Simulation summary

compound  symmetry  system  functional  remark  result
hexagonal Ti2SbP2  P63/mmc, no. 194  -  SevenNet-l3i5 (machine-learned potential)  doubtful: it includes the strain energy of another functional's geometry  energy of formation -0.48 eV per atom
trigonal Al2CS  P3m1, no. 156  -  PBE  -  mean electron mass 0.38 electron masses
hexagonal NiBNP  P-6m2, no. 187  +2.4% equibiaxial strain in (0001)  rev-vdW-DF2  -  volume 13.9 Å³ per atom
rhombohedral ordered In0.5Al1.5O3  R3, no. 146  -  PBEsol  -  hole mass (harmonic mean over directions) 2.117 m_e
MgSiN2  R3m  -  AM05  -  energy of formation -0.95 eV per atom
tetragonal ordered Cd0.5Zn0.5O  P-4m2, no. 115  -  SevenNet-0 (machine-learned potential)  -  volume 14.6 Å³ per atom
monoclinic ordered PtNi3Ge0.5Si3.5  Pm, no. 6  -2% equibiaxial strain in (001)  PBE  -  density of states within about 0.4 eV of the Fermi level 0.329 states/eV per atom; energy relative to the unstrained cell 9.325 meV/atom; mean in-plane stress, positive in tension -5.641 GPa
orthorhombic TaVO5  Pmn21, no. 31  +0.8% equibiaxial strain in (010)  PET-OMAD-S+D3(BJ) (machine-learned potential)  -  lowest optical phonon at the zone centre (negative if imaginary) 11.66 cm⁻¹
pyrochlore Tm2Mn2O7  -  -  PBE+U  -  energy of formation -2.93 eV per atom
tetragonal ordered Li3OCl0.5Br0.5  P4/mmm, no. 123  -  LDA  -  elastic constant C33 110.5 GPa; elastic constant C44 47.48 GPa; Poisson's ratio (Hill average) 0.214; longitudinal speed of sound in a polycrystal 6.590 km/s; transverse speed of sound in a polycrystal 3.975 km/s; elastic Debye temperature 580.2 K
rhombohedral Na2Li2OS  R-3m, no. 166  -  PBE  -  calculated smallest direct gap 1.752 eV
RuCo3GeSi3  R3  -  LDA  -  energy of formation -0.59 eV per atom